First-principles data

Calculations on GePb2SiC3Sn (Pmm2) with MACE-MPA-0 (machine-learned potential) yield a bulk elastic modulus of 87 GPa.

Calculations on SnSi2Ge3 (Imm2) with PBEsol yield a bulk elastic modulus of 70 GPa.

Calculations on Au2MgZnPt8 (Cm) with PET-OMAD-S (machine-learned potential) yield a bulk elastic modulus of 208 GPa.

With EAM (force field), we obtain for L12 Pd3Au a bulk elastic modulus of 182 GPa.

With PBEsol, we obtain for Al3P2As (C222) a bulk elastic modulus of 82 GPa.

Calculations on Fe6Co3PdNi2 (Cmmm) with SevenNet-l3i5 (machine-learned potential) yield a bulk elastic modulus of 205 GPa.

Calculations on ZrGe2Si3N8 (Pm) with PET-MAD-S 1.6 (machine-learned potential) yield a bulk elastic modulus of 190 GPa.

Calculations on Sr3CdF8 (Pm-3m) with PET-MAD-S 1.6 (machine-learned potential) yield a bulk elastic modulus of 81 GPa.

With SevenNet-0 (machine-learned potential), we obtain for WMoN2 (P3m1) a bulk elastic modulus of 283 GPa.

Calculations on MnFeNi (P3m1) with PBEsol yield a bulk elastic modulus of 282 GPa.

With SevenNet-l3i5 (machine-learned potential), we obtain for Sn3GeS5Se3 (P1) a bulk elastic modulus of 33 GPa.

With r2SCAN, we obtain for YAlO3 (R-3c) (remark: doubtful: the cell is unstable against strain in DFT) a bulk elastic modulus of 211 GPa. In experiments on YAlO3 (Pnma), the bulk modulus is 192 GPa.

With SevenNet-l3i5 (machine-learned potential), we obtain for In2Ga2AlAs4P (Cm) a bulk elastic modulus of 57 GPa.

Calculations on NbMoN2 (P-6m2) with PBE yield a bulk elastic modulus of 326 GPa.

With r2SCAN, we obtain for AlInGa2P3As (Pm) a bulk elastic modulus of 80 GPa.

With SevenNet-0+D3(BJ) (machine-learned potential), we obtain for Sn3GeSSe7 (Pm) a bulk elastic modulus of 25 GPa.

With PBE, we obtain for Fe4Co3Ni (P4/mmm) a bulk elastic modulus of 184 GPa.

With LDA, we obtain for GeBi2Te4 (R3m) a bulk elastic modulus of 42 GPa.

Calculations on rosiaite-type PbSb2O6 with r2SCAN yield a bulk elastic modulus of 107 GPa.

Calculations on KRbSn2O3 (R-3m) with r2SCAN yield a bulk elastic modulus of 30 GPa.

With MACE-MPA-0 (machine-learned potential), we obtain for SiGe3N4O2 (P1) a bulk elastic modulus of 95 GPa.

With PET-MAD-S 1.6 (machine-learned potential), we obtain for Hf3CN2 (Immm) a bulk elastic modulus of 225 GPa.

With PET-OMat-S+D3(BJ) (machine-learned potential), we obtain for Ag4Al3GaSe4Te4 (C2) a bulk elastic modulus of 50 GPa.

With MACE-MPA-0+D3(BJ) (machine-learned potential), we obtain for NbSeSBr2 (C2/m) a bulk elastic modulus of 34 GPa.

Calculations on In5GaP2As4 (Pm) with MACE-MPA-0 (machine-learned potential) yield a bulk elastic modulus of 57 GPa.

With MACE-MPA-0 (machine-learned potential), we obtain for KCoNiIn9 (P-6m2) a bulk elastic modulus of 40 GPa.

Calculations on Ta4C3P (Pm-3m) with PET-OMat-S (machine-learned potential) yield a bulk elastic modulus of 259 GPa.

With PBE, we obtain for LaYGeO5 (Pc) a bulk elastic modulus of 86 GPa.

Calculations on Zn3NiTiSiO8 (R3m) with rigid-ion Morse (force field) yield a bulk elastic modulus of 176 GPa.

Calculations on Co9Pd5 (P3m1) with EAM (force field) yield a bulk elastic modulus of 178 GPa.

Calculations on TiGeN2O (Cc) with MACE-MPA-0+D3(BJ) (machine-learned potential) yield a bulk elastic modulus of 38 GPa.

Calculations on LuYNi2In (Amm2) with MACE-MPA-0 (machine-learned potential) yield a bulk elastic modulus of 81 GPa.